At the r2SCAN meta-GGA level, a (100)-oriented ThCr2Si2-type BaZn2P2 surface (film thickness 5.9 Å) shows a mean nearest-neighbour distance of 2.540 Å, a vertical distance between the film's topmost and bottommost nuclei of 4.287 Å and a min. internuclear distance of 2.276 Å.
At the DFT (PBE) level, monoclinic La4S5O (Cm) shows a calculated minimum direct band gap of 2.400 eV.